Calculations on an O atom (bonded to 2 In and 2 Zn; 3.86 Å from the defect) at an O vacancy holding one H (charge -1; as H on metal; the missing O was bonded to 1 In, 1 Ga and 1 Zn; nearest metals Zn at 2.0 Å, In at 2.1 Å, Ga at 2.2 Å, Ga at 2.6 Å and Ga at 2.9 Å) in InGaZnO4 in the amorphous state with r2SCAN (remark: not checked against measurements; a learned potential made the glass; it may ionize in a larger cell; metals trap two of the electrons, and in HSE06 such forms are almost never as stable as charge +1; without the cell's charged background, about 0.2 eV higher per unit of positive charge; with the core hole its sign may differ) yield an initial-state ΔBE(O 1s) vs. the O mean in the defect-free film of -0.60 eV and an O 1s binding energy shift in the initial-state approximation, relative to the same atom without the defect of -0.21 eV.